{"formula": "a vacancy of O at the 180° domain wall on (11-20) in R3c LiNbO3", "case": "the Y wall, charge +2, defect at (0.875, 0.25, 0.625) of the non-polar parent's rhombohedral cell, one defect per 82 Å² of wall", "xc": "r²SCAN+rVV10", "remark": "not checked against measurements", "domain-wall propagation barrier in the absence of the defect, at equal wall area [eV]": 0.212}
{"formula": "polar orthorhombic (Pca21) HfO2 with Mg on 3.12% of the cation sites and compensating vacancies on 1.56% of the O sites", "case": "in-plane lattice fixed to the polar phase's (001) plane at -3% biaxial strain, most stable orientation of this phase, one Hf31MgO63 special quasirandom structure", "xc": "PBEsol", "remark": "not checked against measurements", "computed band gap (counting any defect levels) [eV]": 3.77}
{"formula": "non-crystalline In–Ga–Zn oxide with [In]:[Ga]:[Zn] = 5:1:3", "case": "O atom (neighbours In at 2.06 Å (which has 6 O), In at 2.07 Å (5 O), In at 2.08 Å (5 O)), quenched sample no. 3, free of defects, convolved with a 1 eV broadening function, energies calibrated on the observed peak of ZnO", "xc": "r²SCAN with half a core hole", "remark": "such values missed their lab check; a learned potential made the glass", "oxygen K-edge XAS onset (0.25 Mb cross-section threshold) [eV]": 531.42, "E_centroid (O K-edge XAS, 528–548 eV) [eV]": 538.36, "energy of the 1st of 3 peaks in the oxygen K-edge X-ray absorption spectrum [eV]": 533.2, "O K-edge absorption peak energy (2nd of 3 peaks) [eV]": 537.5, "O K-edge XANES peak position (peak 3 of 3) [eV]": 539.6}
{"formula": "elementary step CH2NH* + * → CHNH* + H* on C54-TiSi2(111) with Si termination", "xc": "rev-vdW-DF2", "remark": "this method missed its lab check", "activation energy from the adsorbed reactant [eV]": 0.79, "Ea,app (from the gas-phase reactant) [eV]": -0.98}
{"formula": "rhodium silicide (RhSi)", "sg": "Pnma, no. 62", "xc": "PBEsol + defect scattering theory", "remark": "not checked against measurements; this defect holds the excess only below a site fraction of about 7e-12 at 400 °C; only the initial slope, as a whole at.% may add far less", "ρ0 per at.% excess Si (dilute limit, Rh vacancies) [μΩ-cm]": 179}
{"formula": "the reactant complex of the gas-phase protolysis BCl3 + N2H4 → BCl2NHNH2 + HCl", "case": "singlet", "xc": "ωB97X-D3(BJ)", "H–Cl distance (bond formed in the reaction) [Å]": 2.65, "H-Cl Mayer bond order (bond formed by the reaction)": 0.04}
{"formula": "zinc-blende-type AlN alloyed with Sc at a cation fraction of 29.2%", "case": "zero external stress, random alloy modelled by one Al34Sc14N48 SQS", "xc": "r2SCAN", "unit-cell edge length a [Å]": 4.517}
{"formula": "Al(NMe2)3 adsorbed on amorphous Al2O3 with 7.2 OH per nm²", "case": "coverage 0.90 per nm², reacted: AlC6H19N3 (with H from the surface, on Al and O)", "xc": "HSE06-D3//r²SCAN+rVV10", "remark": "not checked against measurements; one small patch, and a learned potential made the glass; counts from the monomer, though the vapour can be largely dimers; the surface is metastable, as it has a lower form; other products may be lower", "E_ads for reactive adsorption from the gas phase (negative if exothermic) [eV]": -3.39}
{"formula": "amorphous In-Ga mixed oxide with a molar In-to-Ga ratio of 3:1", "case": "O atom (neighbours Ga at 1.88 Å (which has 4 O), Ga at 1.91 Å (4 O), In at 2.19 Å (5 O), In at 2.55 Å (6 O); 2.25 Å from the defect) at an O vacancy (charge +2; the missing O was bonded to 4 In and 1 Ga; nearest metals Ga at 2.2 Å, In at 2.2 Å, In at 2.4 Å, In at 2.5 Å and In at 2.6 Å)", "xc": "HSE06 ΔSCF on r²SCAN geometries", "remark": "not checked against measurements; a learned potential made the glass; includes a lasting rearrangement of the glass; without the cell's charged background, about 0.2 eV higher per unit of positive charge", "O 1s core-level binding energy shift relative to the O average in the defect-free film [eV]": 1.15}
{"formula": "gas-phase reaction Hf(N(CH3)2)3Cp + cyclo[NHSiH2NHSiH2] → Hf(cyclo[NSiH2NHSiH2])(N(CH3)2)2Cp + HN(CH3)2", "case": "second reactant: a molecular model of a silazane ring of two Si; surface modeled: silicon nitride", "xc": "ωB97M-V//ωB97X-D3(BJ)", "quantum tunnelling correction factor at 100 °C from the Eckart model for the highest transition state": 1.6, "quantum tunnelling correction factor at 200 °C from the Eckart model for the highest transition state": 1.4, "quantum tunnelling correction factor at 300 °C from the Eckart model for the highest transition state": 1.2, "quantum tunnelling correction factor at 400 °C from the Eckart model for the highest transition state": 1.2}
{"formula": "amorphous In-Ga-Zn oxide (In:Ga:Zn = 4:2:3)", "case": "In atom (bonded to 6 O; 2.70 Å from the defect) at interstitial H (charge +1; as a hydroxyl; nearest metals Zn at 2.4 Å, In at 2.4 Å, In at 2.7 Å, In at 2.8 Å and In at 3.0 Å)", "xc": "r2SCAN", "remark": "not checked against measurements; a learned potential made the glass; without the cell's charged background, about 0.2 eV higher per unit of positive charge; with the core hole its sign may differ", "initial-state In 1s core-level binding energy shift relative to the In average in the defect-free film [eV]": 0.19, "initial-state contribution to the In 1s binding energy shift, referenced to the same atom with no defect present [eV]": 0.10}
{"formula": "interstitially incorporated Mo in amorphous W36Si14N50", "case": "starting positions at the largest voids, after relaxation, mean over sites", "xc": "r2SCAN", "remark": "this method missed its lab check; a learned potential made the glass; the electronic state varies in some hops; the glass settled further at some sites; single hops understate the barrier to diffusion", "activation energy of the lowest-barrier elementary jump [eV]": 1.44, "transition-state solution energy for the easiest hop, relative to bulk molybdenum [eV]": 1.76}
{"formula": "bixbyite In2O3(111) hydroxylated to 3.4 bridging OH groups per nm²", "case": "gain peak (mostly the O-H stretch of OH bonded to Hf and In) in the infrared difference spectrum (after less before, reacting groups only, field normal to the surface, 20 cm-1 line width) of the step O-H* + HfCl4 → O-HfCl3* + HCl, computational cell 1.8 nm² in area", "xc": "r²SCAN+rVV10", "remark": "not checked against measurements; the product may have lower forms", "integrated absorption intensity A gained per cell, as for one IR line of equal height [km/mol]": 2.2}
{"formula": "freestanding (001)-oriented ZrO2 thin film 6 cation layers thick, cut from the ferroelectric orthorhombic Pca2_1 phase", "case": "c as the polar axis, biaxial strain of -1.5%, no adsorbates, positive and negative faces defined by the unrelaxed slab's polarization", "xc": "PBEsol on r²SCAN+rVV10 geometries", "remark": "not checked against measurements", "ΔE_bulk of the parent crystal at the same strain vs. the strain-free m-phase (P21/c) [meV per cation]": 66.6}
{"formula": "(-111) surface of β-ZrF4", "case": "reaction Zr* + F* + Hhfac(g) → Zr(hfac)* + HF(g) at a top Zr atom (originally bonded to 6 F), periodic surface cell, 1.80 nm² in area", "xc": "ωB97M-V//r²SCAN+rVV10", "remark": "not checked against measurements", "reaction energy ΔE for taking up the ligand [eV]": -0.18}
{"formula": "gaseous MoO2", "case": "10 Pa partial pressure, N2 buffer gas at 100 Pa", "xc": "unimolecular rate theory on r²SCAN-D4//PBE0-D3(BJ)", "remark": "the same calculation in ωB97M-V missed its lab check on main-group rates", "common logarithm of the upper bound to the total one-step unimolecular thermal decomposition rate in s⁻¹ at 100 °C": -79.3, "common logarithm of the upper bound to the total one-step unimolecular thermal decomposition rate in s⁻¹ at 200 °C": -60.5, "common logarithm of the upper bound to the total one-step unimolecular thermal decomposition rate in s⁻¹ at 300 °C": -48.2, "common logarithm of the upper bound to the total one-step unimolecular thermal decomposition rate in s⁻¹ at 400 °C": -39.7}